First-principles data

otherwise hydrogen-saturated 2×1 silicon (001) surface, those unreacted Si-H bonds that were held in place (13 per cell) around the step H2O(g) → OH* + H* (at the two atoms of one dimer (bare Si and bare Ge)), in-plane cell area of 2.4 nm² by finite-field PBEsol (remark: not checked against measurements; the product may have lower forms; each bond is taken as a local mode) → ΣI_IR of their stretches (after the step, E ∥ surface normal) 170 km/mol